DFT results

When the reaction Ga-O + HF → Ga-F + H-O of one molecule with one Ga-O bond in InGaZnO4 in the amorphous state (typical-bond average, N = 3) is calculated with r²SCAN+rVV10 (remark: this method missed its lab check on reaction energies; a learned potential made the glass; the search is unsure in glasses with a metal; many such bonds gave no path; at some sites the attacked bond doesn't fully break; at some sites it includes a lasting rearrangement of the glass), the energy of reaction from the separated gas molecule and glass, negative when energetically favored is -0.48 eV.

When a vacancy–C defect pair (V_O–C_Si) in alpha-quartz SiO2 (space group P3221) (charge -1, spin 1/2, about C1 symmetry, nucleus: O with 1 C at 1.38 Å and 1 Si at 1.64 Å, 1.38 Å from the atom with the most spin) is calculated with r²SCAN on HSE06 geometries, the ¹⁷O quadrupole coupling constant is -9.60 MHz and the spin density integrated over the atom's Voronoi cell is 0.072 electrons.